DFT results

Task: estimate the rev-vdW-DF2 result for Ti2Pt3S3Se7 [P3m1].
Answer: atomic volume 20.7 Å³/atom

Q: What does PET-OMAD-S (machine-learned potential) give for rhombohedral ordered Rb<sub>1.5</sub>KLi<sub>0.5</sub>Sb [R-3m]?
A: The atomic volume is 38.5 Å³/atom.